At the GGA-PBEsol level, monolayer PbSnSSe in the SnS structure (Sn, Se above, Pb, S below) (structural relaxation initialized in a polar state) (remark: not checked against measurements; it has no polar well) shows an armchair lattice constant of 4.204 Å, a length of the zigzag lattice vector of 4.204 Å, a vertical centre-to-centre distance between the highest and lowest atoms of 2.76 Å, an in-plane polar displacement of the cations along the armchair (AC) direction of 0.000 Å and an electrostatic potential offset of the upper vacuum from the lower vacuum of -0.638 V.